Computed values

crystal & symmetry & case & theory & result \\
\hline
orthorhombic PrNiH3 & Cmcm & (0 1 0) slab & r2SCAN meta-GGA & E_surf 0.72 J/m² \\
WSe2 (dopant: Nb, doping density: 10^20.7/cm³, growth: 1100 °C at anion share 0.65) & - & - & r²SCAN & common logarithm of the number of holes per cubic centimeter 20.70; acceptor transition level relative to the VBM 0.0823 eV; log₁₀ solid solubility (cm⁻³) 21.08; supersaturation in energy terms -0.265 eV \\